Calculated properties

Pt$_{3}$Zr$_{2}$Se$_{10}$ [C2/m], two-dimensional structure, thickness 1 layer | r2SCAN+D3(BJ) | cleavage energy: 0.39 J/m²
Ta3CSe3 [R-3], sheet, 2 layers | r2SCAN+D3(BJ) | cleavage energy: 0.55 J/m²
Mn$_{2}$PbBr$_{6}$ [C2/m], two-dimensional structure, thickness of 2 layers | SevenNet-0+D3(BJ) (machine-learned potential) | cleavage energy: 0.20 J/m²
Ga₃TeSeS [Cm], 2D sheet, 2 layers thick | rVV10 | cleavage energy: 0.32 J/m²
TaHf$_{2}$Se$_{6}$ [C2/m], two-dimensional structure, thickness 1 layer | rev-vdW-DF2 | cleavage energy: 0.33 J/m²
Y$_{2}$GeCl$_{2}$ [R$\bar{3}$m], two-dimensional structure, thickness 1 layer | r2SCAN+D3(BJ) | cleavage energy: 0.22 J/m²
InGeS$_{3}$ [C2/m], two-dimensional structure, thickness of 2 layers | MACE-MPA-0+D3(BJ) (machine-learned potential) | cleavage energy: 0.39 J/m²
ZnTe [R$\bar{3}$m], two-dimensional structure, thickness of 3 layers | HSE06+D3 | cleavage energy: 0.22 J/m²
α-RuI$_{3}$ [R$\bar{3}$], two-dimensional structure, thickness of 2 layers | r2SCAN+rVV10 | cleavage energy: 0.26 J/m²
HfPt2S2Se4 [C2/m], sheet, 2 layers | SevenNet-l3i5+D3(BJ) (machine-learned potential) | cleavage energy: 0.58 J/m²
Sb$_{6}$SSe$_{3}$Te$_{5}$ [Cm], two-dimensional structure, thickness of 2 layers | SevenNet-0+D3(BJ) (machine-learned potential) | cleavage energy: 0.43 J/m²
LaFAt$_{2}$ [R3m], two-dimensional structure, thickness of 3 layers | HSE06+D3 | cleavage energy: 0.17 J/m²
WNb$_{2}$S$_{4}$Se$_{2}$ [Cm], two-dimensional structure, thickness 1 layer | BEEF-vdW | cleavage energy: 0.26 J/m²
2H-NbTe2 [P63/mmc], sheet, 1 layer | r2SCAN+D3(BJ) | cleavage energy: 0.50 J/m²
Y$_{2}$CI$_{2}$ [R$\bar{3}$m], two-dimensional structure, thickness of 2 layers | rVV10 | cleavage energy: 0.33 J/m²
HfSe2 [R-3m], sheet, 2 layers | rVV10 | cleavage energy: 0.37 J/m²
Nb$_{2}$CSSe [P3m1], two-dimensional structure, thickness 1 layer | r2SCAN+D3(BJ) | cleavage energy: 0.56 J/m²
Zr$_{2}$Se$_{3}$Te [Cc], two-dimensional structure, thickness of 2 layers | HSE06+D3 | cleavage energy: 0.22 J/m²
ZrP$_{2}$O$_{6}$F$_{2}$ [P$\bar{3}$m1], two-dimensional structure, thickness of 2 layers | HSE06+D3 | cleavage energy: 0.20 J/m²
Ga$_{2}$TeSe [P3m1], two-dimensional structure, thickness 1 layer | r2SCAN+D3(BJ) | cleavage energy: 0.26 J/m²
SnGeTe$_{2}$ [Pmc2$_{1}$], two-dimensional structure, thickness of 2 layers | r2SCAN+rVV10 (remark: doubtful: the cells may differ in a second way, such as a distortion that only some of them made, so their differences needn't come from the stated change) | cleavage energy: 0.55 J/m²
Cu2SnCl6 [R3], sheet, 2 layers | rVV10 | cleavage energy: 0.31 J/m²
Mg2BrI3 [Pm], sheet, 3 layers | PET-MAD-S 1.6+D3(BJ) (machine-learned potential) | cleavage energy: 0.21 J/m²
TlBeSbCl$_{6}$ [P3], two-dimensional structure, thickness 1 layer | rev-vdW-DF2 | cleavage energy: 0.42 J/m²